First-principles data

crystal; symmetry; case; theory; remark; result
Pb₂SrO₂I₂; C2/m; -; CAM-B3LYP; -; calculated smallest direct gap 6.205 eV
Al₃IrWTi; Amm2; -; SevenNet-0 (machine-learned potential); -; "shear modulus (Hill average) 26.77 GPa; Young's modulus (Hill average) 75.68 GPa; Poisson's ratio (Hill average) 0.414; longitudinal speed of sound in a polycrystal 4.460 km/s; transverse speed of sound in a polycrystal 1.710 km/s; elastic Debye temperature 232.8 K"
Zn₃Mg₃S₂Te₄; P1; -; LDA; -; energy of mixing from Zn3STe2 and Mg3STe2 in the Imm2 structure 37.37 meV/atom
AgSeO3; P21/m; -; r²SCAN+D4; -; volume 12.2 Å³/atom
Li₆Cl₂IBr₃; P1; -; PBEsol; -; volume 24.0 Å³/atom
CoAsS; Pmn2₁; -; CHGNet 0.3.0 (machine-learned potential); -; lowest optical phonon at the zone centre (negative if imaginary) 103.8 cm⁻¹
AgNi₄; R3̄m; -; EAM (force field); -; volume 12.4 Å³/atom
Al₂Ga₂PSbAs₂; Fmm2; -; r2SCAN; -; volume 23.6 Å³/atom
B₄N₂AsP; Pm; -; r2SCAN; -; "density of states within about 0.4 eV of the Fermi level 0.021 states/eV per atom; highest zone-centre vibration of the computed cell 1003 cm⁻¹"
VSrF₆; R3̄m; under biaxial strain of +2% in the (112̄0) plane, other dimensions fixed; HSE06; -; "mean distance to the nearest neighbour 1.943 Å; shortest distance from F to its first shell of neighbours 1.807 Å; longest distance from F to its first shell of neighbours 1.855 Å"
ZnRbP; P4/nmm; -; PBEsol; -; "shear modulus (Hill average) 16.71 GPa; Young's modulus (Hill average) 40.43 GPa; elastic constant C11 74.62 GPa; elastic constant C12 15.02 GPa; elastic constant C13 12.02 GPa; elastic constant C33 20.69 GPa"
Al₂YSc₃N₆; P3̄m1; -; PET-OMAD-S (machine-learned potential); without LO-TO splitting; highest zone-center phonon frequency 677 cm-1
SnPt₂Ir; P4/mmm; -; r2SCAN; -; volume 16.0 Å³/atom
AuKRbSb; P2₁/m; -; r²SCAN+D4; -; mean electron effective mass 0.38 m_e
GaIn₂P₃; P3m1; -2.25% isotropic strain within the (0001) plane; PBEsol+D3(BJ); -; calculated smallest direct gap 0.748 eV
Cd2Zn3Te5; I-4m2; -; r2SCAN; without LO-TO splitting; highest zone-center phonon frequency 190 cm-1
Ta2NbOs3Rh6; C2/m; -; PET-OMAD-S (machine-learned potential); -; "shear modulus (Hill average) 161.0 GPa; Young's modulus (Hill average) 405.5 GPa; highest zone-centre vibration of the computed cell 226.8 cm⁻¹; energy of mixing from TaOsRh2 and NbOsRh2 in the P4/mmm structure 0.234 meV/atom; Poisson's ratio (Hill average) 0.260; longitudinal speed of sound in a polycrystal 5.591 km/s"
ZnAgSH; R3̄m; -; MS0; -; formation energy -0.06 eV/atom
ordered In₀.₂₅Ga₀.₇₅P; Pm; at 6 GPa; GFN1-xTB (tight binding); -; lowest optical phonon at the zone centre (negative if imaginary) 38.83 cm⁻¹
BiTiLaO₆; P312; -; PBEsol; -; "lowest optical phonon at the zone centre (negative if imaginary) 71.49 cm⁻¹; mean electronic relative permittivity 5.544; long-wavelength refractive index (mean over directions) 2.355"
AlAuSr₂; R3m; -; OFR2; -; formation energy -0.50 eV/atom
MgCa₂Te₃; P3̄m1; -; PBEsol; without LO-TO splitting; highest zone-center phonon frequency 244 cm-1
ordered AlAs₀.₂₅Sb₀.₇₅; Pmm2; with the lattice vectors of Ga₄AsSb₃; r2SCAN; -; "mean distance to the nearest neighbour 2.560 Å; mean distance from the Al site to its 4 nearest neighbours 2.607 Å"
GaNiPtHf; P6̄m2; -; r²SCAN+SOC; -; volume 15.6 Å³/atom